According to r2SCAN+rVV10, vacancy-compensated Zr-doped Al₀.₇₅Sc₀.₂₅N in the layered hexagonal phase, kept flat, with 6.25% Zr and 2.08% vacancies per cation site (epitaxial constraint: wurtzite-phase (0001), biaxial strain 0%, single quasirandom configuration, Al₃₂Sc₁₂Zr₃N₄₈) has a mean Bader charge of Al of 2.52 e, a mean Bader charge of Sc of 1.86 e, a mean Bader charge of Zr of 2.30 e and a mean Bader charge of N of -2.29 e.

At the r2SCAN+rVV10 level, wurtzite Al₀.₇₅Sc₀.₂₅N with hafnium substituted on 6.25% of cation sites and a compensating cation-vacancy concentration of 2.08% of cation sites ((0001) film, in-plane biaxial strain +1%, a single quasi-random Al₃₂Sc₁₂Hf₃N₄₈ configuration) shows a mean Bader charge of Al of 2.50 e.

At the r2SCAN+rVV10 level, B/Gd co-doped rocksalt AlN with 4.17% B and 4.17% Gd on the cation sites (σ = 0, single SQS configuration, Al₄₄B₂Gd₂N₄₈) shows a mean Bader charge of Al of 2.54 e, a mean Bader charge of Gd of 1.89 e, a mean Bader charge of B of 2.26 e and a mean Bader charge of N of -2.50 e.

At the r2SCAN+rVV10 level, HfO₂ in the orthorhombic Pbcn structure with 12.5% Al and 6.25% Mo substitution on the cation sublattice (σ = 0, single SQS configuration, Hf₂₆Al₄Mo₂O₆₄) shows a mean Bader charge of Al of 2.60 e, a mean Bader charge of Hf of 2.73 e, a mean Bader charge of Mo of 2.88 e and a mean Bader charge of O of -1.36 e.